First-principles data

We ran PBEsol on Bi1 Ga3 (space group P6₃/mmc) and found that its DOS near EF (about ±0.4 eV) is 0.357 states/eV per atom.
We ran PBEsol on Ag1 Cu2 (space group I4/mmm) and found that its DOS near EF (about ±0.4 eV) is 0.288 states/eV per atom.
We ran AM05 on Al1 Cu1 Y1 (space group P6̄2m) and found that its DOS near EF (about ±0.4 eV) is 0.553 states/eV per atom.
We ran HSE12 on a nitrogen substitutional on oxygen in Cs4 O4 Pt1 (space group I4/m) (site fraction 1/16) and found that its DOS near EF (about ±0.4 eV) is 0.235 states/eV per atom.
When Sn2Ge4Te7 (space group R-3m) is calculated with rVV10, the DOS near EF (about ±0.4 eV) is 0.477 states/eV per atom.
We ran mBEEF on Ga2 La5 (space group C2/c) and found that its DOS near EF (about ±0.4 eV) is 1.092 states/eV per atom.
When a cadmium substitutional on indium (6-fold site) in Ca1 In4 Mg6 (space group P6̄m2) (site fraction 1/12) is calculated with HSE06, the DOS near EF (about ±0.4 eV) is 0.308 states/eV per atom.
When Au substituting for Cu in WPt6Cu (space group P4/mmm) (1 in 4) is calculated with HSE06, the DOS near EF (about ±0.4 eV) is 0.475 states/eV per atom.
We ran r2SCAN on a neutral Si vacancy in Pd2Si (space group P4/nmm) (24-atom cell) and found that its DOS near EF (about ±0.4 eV) is 0.291 states/eV per atom.
We ran vdW-DF-C09 on LaPtAs (space group P-6m2) and found that its DOS near EF (about ±0.4 eV) is 0.376 states/eV per atom.
When a neutral aluminum vacancy in Al1 Hf1 Pt1 (space group P6̄2c) (supercell size: 36 atoms) is calculated with r2SCAN, the DOS near EF (about ±0.4 eV) is 0.430 states/eV per atom.
When a neutral tungsten vacancy (site 6 of 6) in ordered Hf₀.₅Ti₀.₅W₇ (space group Cmmm) (supercell size: 32 atoms) is calculated with r2SCAN+SOC, the DOS near EF (about ±0.4 eV) is 0.527 states/eV per atom.
When Ag1 Bi1 Pd6 (space group P4/mmm) is calculated with LDA, the DOS near EF (about ±0.4 eV) is 0.775 states/eV per atom.
We ran optB88-vdW on a neutral yttrium vacancy in Al3 Pt1 Si2 Y3 (space group P6̄2m) (supercell size: 27 atoms) and found that its DOS near EF (about ±0.4 eV) is 0.332 states/eV per atom.
When a manganese substitutional on cobalt in Co1 Fe3 P4 (space group Pm) (site fraction 1/4) is calculated with PBEsol, the DOS near EF (about ±0.4 eV) is 0.544 states/eV per atom, the net spin magnetisation per cell is 4.651 μ_B and the largest single-site spin moment (m_max) is 0.600 μ_B.
When an antimony substitutional on silicon (site 3 of 5) in C1 Si5 (space group P2/m) (site fraction 1/20) is calculated with rVV10, the DOS near EF (about ±0.4 eV) is 0.117 states/eV per atom.